DFT-r2SCAN predicts that MgPd2In [Fm-3m] has a density of states within about 0.2 eV of the Fermi level of 0.358 states/eV per atom and a mean Fermi velocity of 10.14 10⁵ m/s.

DFT-r2SCAN predicts that Y2IrSi [Amm2] (+1% uniaxial strain along [001]) has a density of states within about 0.2 eV of the Fermi level of 0.627 states/eV per atom, a mean Fermi velocity of 3.289 10⁵ m/s, an energy relative to the unstrained cell of 0.409 meV/atom and a uniaxial stress, positive in tension of 0.680 GPa.

DFT (LDA) gives VIrCo intermetallic [P63/mmc] (-0.75% equibiaxial strain in (0001)) a density of states within about 0.2 eV of the Fermi level of 0.714 states/eV per atom, an energy relative to the unstrained cell of 3.325 meV/atom and a mean in-plane stress, positive in tension of -5.453 GPa.

r2SCAN-L predicts that BaMgPd2Zn2 [P-3m1] has a density of states within about 0.2 eV of the Fermi level of 0.431 states/eV per atom.

DFT-PBEsol predicts that α-ThSi2-type LaSi2 [I41/amd] has a density of states within about 0.2 eV of the Fermi level of 0.545 states/eV per atom.

DFT-HSE06 predicts that Ru2ZnAl3 [Cmmm] (on the lattice of Ru2AuAl3) has a density of states within about 0.2 eV of the Fermi level of 0.264 states/eV per atom.

DFT-PBEsol predicts that the tantalum vanadium carbide Ta5VC3 [P3m1] has a density of states within about 0.2 eV of the Fermi level of 0.279 states/eV per atom, a shear modulus (Hill average) of 144.6 GPa, a Young's modulus (Hill average) of 366.5 GPa, an elastic constant C11 of 490.5 GPa, an elastic constant C12 of 160.9 GPa and an elastic constant C13 of 139.5 GPa.

TM gives Hf2Pt2ZnHg [C2/m] (+1.6% biaxial strain in the (001) plane) a density of states within about 0.2 eV of the Fermi level of 0.377 states/eV per atom, an energy relative to the unstrained cell of 7.378 meV/atom and a mean in-plane stress, positive in tension of 4.130 GPa.

DFT-HSE06 predicts that Ti2PdAg intermetallic [P4/mmm] (remark: doubtful) has a density of states within about 0.2 eV of the Fermi level of 0.958 states/eV per atom.

DFT-PBEsol gives CoGa2Al6 intermetallic [P-62m] a density of states within about 0.2 eV of the Fermi level of 0.265 states/eV per atom, a shear modulus (Hill average) of 47.54 GPa, a Young's modulus (Hill average) of 121.1 GPa, an elastic constant C11 of 175.7 GPa, an elastic constant C12 of 53.02 GPa and an elastic constant C13 of 62.82 GPa.

DFT-PBEsol gives MgIr2Sn2 [P-3m1] (-1.5% biaxial strain in the (11-20) plane) a density of states within about 0.2 eV of the Fermi level of 0.409 states/eV per atom, an energy relative to the unstrained cell of 6.682 meV/atom and a mean in-plane stress, positive in tension of -3.930 GPa.

OFR2 gives GeMoSiTi [Pmm2] a density of states within about 0.2 eV of the Fermi level of 0.506 states/eV per atom.

DFT-r2SCAN predicts that Ti4MoIr3 intermetallic [I4/mmm] has a density of states within about 0.2 eV of the Fermi level of 0.508 states/eV per atom.

DFT-PBEsol predicts that the barium magnesium cadmium germanide Ba2MgCd3Ge4 [C222] (remark: doubtful) has a density of states within about 0.2 eV of the Fermi level of 0.390 states/eV per atom.

DFT-HSE06 predicts that the calcium rhodium aluminum silicide CaRhAl4Si2 [P4/mmm] has a density of states within about 0.2 eV of the Fermi level of 0.146 states/eV per atom.

DFT-PBEsol gives AgGaSn2 intermetallic [P4/mmm] a density of states within about 0.2 eV of the Fermi level of 0.395 states/eV per atom, a mean Fermi velocity of 9.188 10⁵ m/s, a Drude plasma energy (mean over directions) of 8.120 eV, a Drude plasma energy (in the basal plane) of 8.963 eV, a Drude plasma energy (along c) of 6.092 eV and a resistivity times mean free path, ρλ (mean over directions) of 9.310 10⁻¹⁶ Ω m².

SCAN+rVV10 gives the niobium molybdenum nitride Nb4MoN5 [Amm2] a density of states within about 0.2 eV of the Fermi level of 0.262 states/eV per atom.

rVV10 gives La2CuAl3 intermetallic [Cm] a density of states within about 0.2 eV of the Fermi level of 0.502 states/eV per atom.

DFT-PBEsol gives AsCaMoO6 [P312] a density of states within about 0.2 eV of the Fermi level of 0.389 states/eV per atom, a spin polarisation near the Fermi level of 1.98 % and a largest spin moment on one atom of 0.107 μB.

HISS+SOC gives Mg3ZrIr4 intermetallic [Im-3m] a density of states within about 0.2 eV of the Fermi level of 0.231 states/eV per atom.

DFT-r2SCAN gives the barium calcium iridium germanide BaCaIr2Ge6 [Amm2] (at a pressure of 3 GPa) a density of states within about 0.2 eV of the Fermi level of 0.355 states/eV per atom.

DFT (LDA) predicts that TaNi6Sn intermetallic [P4/mmm] has a density of states within about 0.2 eV of the Fermi level of 0.584 states/eV per atom.

DFT (LDA) gives MgSc2Sn intermetallic [P4/mmm] a density of states within about 0.2 eV of the Fermi level of 1.045 states/eV per atom and a mean Fermi velocity of 2.640 10⁵ m/s.

LDA (VWN) gives Cd5Cu intermetallic [P-3m1] a density of states within about 0.2 eV of the Fermi level of 0.302 states/eV per atom.

DFT-HSE06 gives TiRhSn intermetallic [P63/mmc] (with the lattice vectors of TiRhGe) a density of states within about 0.2 eV of the Fermi level of 0.388 states/eV per atom.

DFT-HSE06 gives Zr4HfRu [P4/mmm] a density of states within about 0.2 eV of the Fermi level of 0.773 states/eV per atom, a shear modulus (Hill average) of 59.91 GPa, a Young's modulus (Hill average) of 153.1 GPa, an elastic constant C11 of 235.3 GPa, an elastic constant C12 of 52.58 GPa and an elastic constant C13 of 79.77 GPa.

AM05 predicts that CaLaPdZn2 intermetallic [Imm2] (-1.2% equibiaxial strain in (100)) has a density of states within about 0.2 eV of the Fermi level of 0.675 states/eV per atom.

HSE12s predicts that the strontium aluminum nitride SrAlN [P4/nmm] has a density of states within about 0.2 eV of the Fermi level of 0.152 states/eV per atom.

WC gives YCd5 [F-43m] a density of states within about 0.2 eV of the Fermi level of 0.476 states/eV per atom.

optPBE-vdW predicts that CoAl2 intermetallic [I4/mmm] (with the lattice vectors of RuAl2) has a density of states within about 0.2 eV of the Fermi level of 0.625 states/eV per atom and a mean Fermi velocity of 2.653 10⁵ m/s.

DFT-HSE06 gives Nb2GaC [R3m] a density of states within about 0.2 eV of the Fermi level of 0.325 states/eV per atom and a mean Fermi velocity of 5.843 10⁵ m/s.

optB88-vdW gives the tantalum titanium silicide TaTiSi [I4/mmm] a density of states within about 0.2 eV of the Fermi level of 0.613 states/eV per atom.